DFT results

Task: estimate the r2SCAN+rVV10 result for orthorhombic Bi₂RhMg₆ in Immm.
Answer: shortest Mg–Rh bond length 2.59 angstrom and shortest Mg–Bi bond length 3.00 angstrom

Task: estimate the r2SCAN+rVV10 result for monoclinic NpFr₃Cl₆ in C2/m.
Answer: shortest Np–Cl bond length 2.73 angstrom and shortest Fr–Cl bond length 3.41 angstrom

Q: What does r2SCAN meta-GGA give for trigonal SnTlNaF₆ in P312?
A: The shortest Sn–F bond length is 1.98 angstrom, the shortest Na–F bond length is 2.30 angstrom and the shortest Tl–F bond length is 2.80 angstrom.

Task: estimate the r2SCAN meta-GGA result for tetragonal In₄Pd₃Ir in P4/mmm.
Answer: shortest Ir–In bond length 2.81 angstrom and shortest Pd–In bond length 2.82 angstrom

Q: What does r2SCAN+rVV10 give for triclinic C₆H₆I₂N₂O in P1̄?
A: The I–I nearest-neighbor distance is 2.84 angstrom.

Q: What does r2SCAN meta-GGA give for rhombohedral Ga₂KRbH₈ in R3̄?
A: The shortest Ga–H bond length is 1.58 angstrom, the shortest K–H bond length is 2.79 angstrom and the shortest Rb–H bond length is 2.99 angstrom.

Q: What does r2SCAN meta-GGA give for tetragonal ZnCo₃Sc₄ in P4/mmm?
A: The shortest Sc–Co bond length is 2.73 angstrom and the shortest Sc–Zn bond length is 2.82 angstrom.

Q: What does r2SCAN meta-GGA give for tetragonal Ga₄Ir₃Sr in P4/mmm?
A: The Ir–Ir nearest-neighbor distance is 2.48 angstrom, the shortest Ir–Ga bond length is 2.55 angstrom and the shortest Sr–Ir bond length is 3.25 angstrom.

Task: estimate the r2SCAN+U result for monoclinic RuCoF₅ in C2/c.
Answer: shortest Co–F bond length 1.96 angstrom and shortest Ru–F bond length 1.96 angstrom

Q: What does r2SCAN+rVV10 give for monoclinic RbCsTe₅ in Cm?
A: The Te–Te nearest-neighbor distance is 2.79 angstrom, the shortest Rb–Te bond length is 3.77 angstrom and the shortest Cs–Te bond length is 3.79 angstrom.

Task: estimate the r2SCAN meta-GGA result for Ba2Ag4AuGa3 in P-4m2.
Answer: shortest Ag–Ga bond length 2.65 angstrom, shortest Ag–Au bond length 2.78 angstrom and shortest Ba–Au bond length 3.49 angstrom

Q: What does r2SCAN+rVV10 give for monoclinic ThCeSr₂As₄ in P2/m?
A: The shortest Ce–As bond length is 2.95 angstrom, the shortest Th–As bond length is 2.98 angstrom and the shortest Sr–As bond length is 3.16 angstrom.

Q: What does r2SCAN meta-GGA give for monoclinic PdBaO₃ in C2/m?
A: The shortest Pd–O bond length is 2.00 angstrom and the shortest Ba–O bond length is 2.54 angstrom.

Q: What does r2SCAN meta-GGA give for Ni2RhSi4 in R-3m?
A: The shortest Ni–Si bond length is 2.27 angstrom and the shortest Rh–Si bond length is 2.49 angstrom.

Q: What does r2SCAN meta-GGA give for trigonal V₈Nb₃Hf in P3m1?
A: The V–V nearest-neighbor distance is 2.50 angstrom, the shortest Nb–V bond length is 2.88 angstrom and the shortest Hf–V bond length is 2.95 angstrom.

Task: estimate the r2SCAN+rVV10 result for ZrH2I6 in C2/c.
Answer: shortest H–I bond length 1.64 angstrom and shortest Zr–I bond length 2.72 angstrom

Task: estimate the r2SCAN+U+rVV10 result for trigonal VYRbBr₆ in P3̄1c.
Answer: shortest V–Br bond length 2.66 angstrom, shortest Y–Br bond length 2.79 angstrom and shortest Rb–Br bond length 3.36 angstrom

Task: estimate the r2SCAN meta-GGA result for tetragonal Rh₄NiLa₂Ge₃ in P4̄m2.
Answer: shortest Rh–Ge bond length 2.48 angstrom, shortest Ni–Rh bond length 2.49 angstrom and shortest La–Rh bond length 3.20 angstrom

Task: estimate the r2SCAN+rVV10 result for orthorhombic C₇H₉N in Fdd2.
Answer: shortest C–H bond length 1.08 angstrom and shortest C–N bond length 1.34 angstrom

Task: estimate the r2SCAN meta-GGA result for orthorhombic Pd₆Ca₂SiP in Pmmn.
Answer: shortest Pd–P bond length 2.31 angstrom, shortest Pd–Si bond length 2.38 angstrom and shortest Ca–Pd bond length 3.01 angstrom

Q: What does r2SCAN meta-GGA give for tetragonal CuAg₂TlF₈ in I4̄?
A: The shortest Cu–F bond length is 1.89 angstrom, the shortest Ag–F bond length is 2.13 angstrom and the shortest Tl–F bond length is 2.21 angstrom.

Task: estimate the r2SCAN meta-GGA result for Hf6IrIn2 in P-62m.
Answer: shortest Hf–Ir bond length 2.66 angstrom and shortest Hf–In bond length 3.02 angstrom

Task: estimate the r2SCAN+rVV10 result for tetragonal AgFr₂Cl₇ in I4/mmm.
Answer: Cl–Cl nearest-neighbor distance 2.29 angstrom, shortest Ag–Cl bond length 2.33 angstrom and shortest Fr–Cl bond length 3.77 angstrom

Task: estimate the r2SCAN meta-GGA result for tetragonal IrNi₃Sr₂Sb₄ in P4̄m2.
Answer: shortest Ni–Sb bond length 2.56 angstrom, shortest Ir–Sb bond length 2.63 angstrom and shortest Sr–Ni bond length 3.39 angstrom

Task: estimate the r2SCAN+U+rVV10 result for CuFeI2Br2 in P1.
Answer: shortest Fe–Br bond length 2.38 angstrom, shortest Cu–Br bond length 2.44 angstrom and shortest Cu–I bond length 2.56 angstrom

Task: estimate the r2SCAN+rVV10 result for triclinic C₁₁H₁₅N₃O₃S in P1̄.
Answer: shortest H–O bond length 1.00 angstrom, shortest H–N bond length 1.03 angstrom, shortest C–H bond length 1.08 angstrom, shortest C–N bond length 1.29 angstrom, C–C nearest-neighbor distance 1.38 angstrom and shortest O–S bond length 1.43 angstrom

Task: estimate the r2SCAN meta-GGA result for NaAlH3BP2O10 in C2/c.
Answer: shortest H–O bond length 0.97 angstrom, shortest B–O bond length 1.46 angstrom, shortest P–O bond length 1.52 angstrom, shortest Al–O bond length 1.87 angstrom and shortest Na–O bond length 2.46 angstrom

Q: What does r2SCAN+rVV10 give for triclinic C₂₆H₂₆Br₂N₄O₂ in P1̄?
A: The shortest C–H bond length is 1.08 angstrom, the shortest C–O bond length is 1.22 angstrom, the shortest C–N bond length is 1.32 angstrom, the C–C nearest-neighbor distance is 1.33 angstrom and the shortest C–Br bond length is 1.90 angstrom.

Q: What does r2SCAN+rVV10 give for tetragonal AuY₂Sb₄ in P4̄m2?
A: The shortest Au–Sb bond length is 2.68 angstrom, the Sb–Sb nearest-neighbor distance is 3.09 angstrom and the shortest Y–Sb bond length is 3.18 angstrom.

Q: What does r2SCAN+rVV10 give for tetragonal Zr₆Cs₄BBr₁₇ in P4̄2₁m?
A: The shortest Zr–B bond length is 2.33 angstrom, the shortest Zr–Br bond length is 2.68 angstrom and the shortest Cs–Br bond length is 3.37 angstrom.

Task: estimate the r2SCAN meta-GGA result for monoclinic CuNb₂As in P2₁/m.
Answer: shortest Cu–As bond length 2.34 angstrom, shortest Nb–Cu bond length 2.59 angstrom and shortest Nb–As bond length 2.65 angstrom

Q: What does r2SCAN+rVV10 give for C18H6F10 in P-1?
A: The shortest C–H bond length is 1.08 angstrom, the shortest C–F bond length is 1.33 angstrom and the C–C nearest-neighbor distance is 1.36 angstrom.